{"formula": "normal Al-O bond near the interface of a-Al2O3 on a-InGaZnO4", "case": "0.1 Å into the amorphous InGaZnO4 from interface 1, total charge 0, reaction: Al-O + H2 → Al-H + H-O", "xc": "r²SCAN+rVV10", "remark": "one path at one site in one model; the bonds that change differ from those named; a doubtful saddle; no saddle lies above both ends; not checked against measurements", "transition-state energy, E_TS, with the bare neutral site and H2 in the gas phase as the energy zero [eV]": 2.03}